Calculated properties

monoclinic HfO2(-111) hydroxylated to 2.3 bridged and 2.3 terminal OH groups/nm², Se atom (bonded to 2 H, and to Hf of the surface) of intact adsorbed H2Se, coverage 0.76 per nm² / PBEsol ΔSCF on r2SCAN+rVV10 geometries (remark: not checked against measurements; at best metastable, as a reacted form is lower) / core-level Se 3d5/2 binding-energy shift (relative to Se bonded to 2 H in gaseous H2Se) -0.99 eV